First-principles data

m-hafnium oxide, V_{O}–Si_{Hf} pair, q = 0, 3-fold coordinated O site, host O–Hf bond lengths 2.04–2.14 Å | r²SCAN (remark: such values missed their lab check, which had only other elements; the frozen core may make Hf's shifts 10 to 20% too large) | initial-state Hf 4f binding-energy shift from the perfect crystal (one atom 2.4 Å from the defect's centre) 0.10 eV | initial-state Hf 4f binding-energy shift from the perfect crystal (one atom 3.1 Å from the defect's centre) 0.35 eV | initial-state Hf 4f binding-energy shift from the perfect crystal (one atom 3.8 Å from the defect's centre) 0.02 eV